DFT results

formula	space group	system	method	¹¹⁵In nuclear quadrupole coupling constant [MHz]	quadrupolar asymmetry parameter η_Q	site spin magnetisation (Voronoi-cell integration) [electrons]	s-orbital spin population in the atom's PAW sphere [electrons]	integrated p spin density inside the atomic PAW sphere [electrons]
bixbyite indium sesquioxide	No. 206	Ga–N complex (GaIn–NO), charge +2, spin 1/2, on the In site with 6 O at a mean 2.19 Å, about C1 symmetry, nucleus: In with 5 O at 2.16 to 2.18 Å and 1 N at 2.54 Å, 2.54 Å from the atom with the most spin	HSE06	168	0.69	-0.002	-0.002	-0.002